Computed values

Calculations on one H2 molecule on suspended, defect-free monolayer WS2 in the 1H phase (bond-broken, chemisorbed state) with r2SCAN+rVV10 (remark: bonds of the sheet break open; one such state, which may not be the lowest) yield a M_tot (spin) of 0.00 μ_B.

With HSE06, we obtain for an interstitial O defect in the near-interface region of a SiO2/4H-SiC(11-20) stack (1.4 Å into the 4H-SiC from interface 1, bonded to 2 Si at charge +2, bonded to 3 Si at charge -2) (remark: one site in one model; the defect moves or rebonds away from this site) a total spin moment in charge state -2 of 0.00 μ_B, a nearest-neighbor distance of the O atom, to Si, charge state -2 of 1.674 angstrom and an intrinsic atomic orbital (IAO) partial charge of O in charge state -2 of -0.88 e.

With HSE06, we obtain for Ga_Hf near the a-HfO2/a-InGaZnO4 interface (site in the amorphous HfO2 film, 1.7 Å off interface 2, CN = 6 (O)) (remark: one site in one model) a total spin moment in charge state 0 of 1 μ_B, a nearest-neighbor distance of the Ga atom, to O, charge state 0 of 1.858 angstrom, an intrinsic atomic orbital (IAO) partial charge of Ga in charge state 0 of 1.03 e and a Hirshfeld spin population of the most spin-polarized atom, O, charge state 0 of 0.52 μ_B.

With HSE06, we obtain for interstitial Cl near the a-HfO2/a-InGaZn4O7 interface (3.2 Å into the amorphous InGaZn4O7 from interface 2, bonded to 3 Hf + 1 In + 1 Zn at charge +3, bonded to 2 Zn at charge -1) (remark: one site in one model) a total spin moment in charge state +1 of 0.00 μ_B, a nearest-neighbor distance of the Cl atom, to O, charge state +1 of 1.667 angstrom and an intrinsic atomic orbital (IAO) partial charge of Cl in charge state +1 of 0.20 e.

With HSE06, we obtain for Al_Si near the Si3N4/Al0.25Ga0.75N polar-face interfaces (interface 1, a-Si3N4 on the metal face of Al0.25Ga0.75N(0001), 2.6 Å into the Si3N4, site coordinated by 4 N) (remark: one site in one model; the defect moves or rebonds away from this site) a total spin moment in charge state +1 of 0.00 μ_B, a nearest-neighbor distance of the Al atom, to N, charge state +1 of 1.756 angstrom and an intrinsic atomic orbital (IAO) partial charge of Al in charge state +1 of 1.02 e.

Calculations on oxygen-vacancy–nitrogen complex near the interface of an amorphous SiO2 film on amorphous InGaZnO4 (z = 0.8 Å into amorphous InGaZnO4, with z = 0 at interface 1) with HSE06 (remark: one site in one model) yield a total spin moment in charge state +5 of 0.00 μ_B, a nearest-neighbor distance of the N atom, to O, charge state +5 of 1.216 angstrom and an intrinsic atomic orbital (IAO) partial charge of N in charge state +5 of 0.36 e.

With RPBE-D3(0) on r2SCAN+rVV10 geometries, we obtain for a single HF molecule on suspended 1H-MoS2 monolayer with two V_S, upper and lower face, at the nearest possible sites (bond-broken, chemisorbed state) (remark: one such state, which may not be the lowest) a M_tot (spin) of 2 μ_B.

With HSE06, we obtain for Cl on Se's site in free-standing monolayer WSe2 (2H) under 2% biaxial compression (remark: such sites, shapes and spins missed their lab check) a net spin magnetic moment (q = +1) of 0.0 μ_B, a Cl–W bond length to the nearest neighbor (q = +1) of 2.44 angstrom, an atomic charge of Cl by Bader partitioning, total charge +1 of -0.57 e, a net spin magnetic moment (q = 0) of 1 μ_B, a Cl–W bond length to the nearest neighbor (q = 0) of 2.47 angstrom and an atomic charge of Cl by Bader partitioning, total charge 0 of -0.59 e.

Calculations on a Si dangling bond (backed by three C) with added NH2 near the interface of Al2O3 on 4H-SiC(0001) (0.9 Å into the 4H-SiC from interface 1, the Si face, (0001), of 4H-SiC against Al2O3) with HSE06 (remark: one site in one model; the passivant also bonds to other atoms; its depth differs with its charge) yield a total spin moment in charge state 0 of 0.00 μ_B.

Calculations on (V_N + H) near the interface of polar-oriented GaN with overlying Si3N4 (a-Si3N4/GaN(000-1) N-face, interface 2, 1.4 Å into the a-Si3N4) with HSE06 (remark: one site in one model; the passivant doesn't stay bonded at the defect; its depth differs with its charge) yield a total spin moment in charge state +2 of 0.00 μ_B, a nearest-neighbor distance of the H atom, to N, charge state +2 of 1.023 angstrom and an intrinsic atomic orbital (IAO) partial charge of H in charge state +2 of 0.31 e.

Calculations on interstitial H near the interface of SiO2 on Si(111) (2.0 Å into the amorphous SiO2 from interface 1, bonded to 1 O at charge +1, bonded to 1 Si at charge -1) with HSE06 (remark: one site in one model; its rebonding leaves an atom further out short of a bond; the defect moves or rebonds away from this site) yield a total spin moment in charge state 0 of 1 μ_B, a d_min of the H atom (bond to H, q = 0) of 0.745 angstrom, an intrinsic atomic orbital (IAO) partial charge of H in charge state 0 of 0.00 e and a Hirshfeld spin population of the most spin-polarized atom, Si, charge state 0 of 0.56 μ_B.

Calculations on a P-substituted Si dangling-bond site (two Si and one O back-bonds) near the HfSiO4/Si(001) interface (d = 0.6 Å into Si, interface 2: lower Si(001)/HfSiO4) with HSE06 (remark: one site in one model) yield a total spin moment in charge state 0 of 0.00 μ_B, a nearest-neighbor distance of the P atom, to O, charge state 0 of 1.646 angstrom and an intrinsic atomic orbital (IAO) partial charge of P in charge state 0 of 0.34 e.

With r2SCAN, we obtain for a-SiOₓ with x = 1.5 and one extra Ti atom (charge state 0, averaged over cells) (remark: the glass is a bond-switching model) a total magnetic moment in the initial state of migration of 2 μ_B, a nearest-neighbour distance of Ti in the initial state of migration of 1.86 angstrom and a network deformation energy of the glass in the initial configuration of the diffusion hop of 4.46 eV.

Calculations on an O vacancy complexed with NH near the o-HfO2(100)/a-SiO2 heterointerface (d = 0.3 Å from interface 1, in the o-HfO2 region) with HSE06 (remark: one site in one model; its depth differs with its charge) yield a total spin moment in charge state +2 of 0.00 μ_B.

Calculations on one F atom on free-standing graphene with a six-atom hole (one ring) whose 6 rim atoms each carry one F (at the TS for diffusion through the layer) with HSE06-D3(BJ) on r2SCAN+rVV10 geometries (remark: changing places with one of the sheet's atoms may be far easier; changing places with one of the sheet's atoms is probably far easier; the spin state depends on the k-mesh) yield a M_tot (spin) of 1 μ_B.

Calculations on a P vacancy near the interface of HfO2 on In-terminated InP(001) (8.0 Å into the InP from interface 1, the upper cation-terminated (001) face of InP against HfO2, at a site bonded to 4 In) with HSE06 (remark: one site in one model) yield a total spin moment in charge state +3 of 0.00 μ_B and a shortest In···In separation across the vacancy, charge state +3 of 5.01 angstrom.

With HSE06, we obtain for near-interface V_Ge in a SiO2/Si0.75Ge0.25(110) stack (Si0.75Ge0.25 strained to the Si lattice) (in Si0.75Ge0.25, 2.8 Å from interface 1, bonded to 4 Si atoms) (remark: one site in one model; the defect moves or rebonds away from this site) a total spin moment in charge state +2 of 0.00 μ_B and a shortest Si···Si separation across the vacancy, charge state +2 of 2.33 angstrom.

Calculations on oxygen vacancy near the a-ZrO2/a-Al2O3 interface (site in the amorphous ZrO2 film, 0.6 Å off interface 1, CN = 3 (Zr)) with HSE06 (remark: one site in one model) yield a total spin moment in charge state 0 of 0.00 μ_B and a shortest Zr···Zr separation across the vacancy, charge state 0 of 3.23 angstrom.

With r2SCAN+rVV10, we obtain for one O2 molecule on free-standing graphene with a V2 defect whose 4 edge carbons are exchanged for N (bond-broken, chemisorbed state) (remark: one such state, which may not be the lowest) a M_tot (spin) of 0.00 μ_B.

With HSE06, we obtain for N-vacancy defect near the interface between SiO2 and GaN(1-100) (in GaN, 1.7 Å from interface 1, bonded to 4 Ga atoms) (remark: one site in one model) a total spin moment in charge state 0 of 1 μ_B, a shortest Ga···Ga separation across the vacancy, charge state 0 of 2.86 angstrom and a Hirshfeld spin population of the most spin-polarized atom, Ga, charge state 0 of 0.24 μ_B.

Calculations on Ga_Al near the a-Al2O3/a-InGa3Zn2O8 interface (site in the amorphous Al2O3 film, 5.1 Å off interface 1, CN = 6 (O)) with HSE06 (remark: one site in one model) yield a total spin moment in charge state +1 of 1 μ_B, a nearest-neighbor distance of the Ga atom, to O, charge state +1 of 1.859 angstrom, an intrinsic atomic orbital (IAO) partial charge of Ga in charge state +1 of 1.16 e and a Hirshfeld spin population of the most spin-polarized atom, O, charge state +1 of 0.63 μ_B.

Calculations on interstitial H near the a-Y2O3/a-SiO2 interface (on the a-Y2O3 side, 3.8 Å from interface 1, bonds: 1 O at charge +2, 3 Y at charge -1) with HSE06 (remark: one site in one model) yield a total spin moment in charge state +1 of 0.00 μ_B, a nearest-neighbor distance of the H atom, to O, charge state +1 of 1.002 angstrom and an intrinsic atomic orbital (IAO) partial charge of H in charge state +1 of 0.34 e.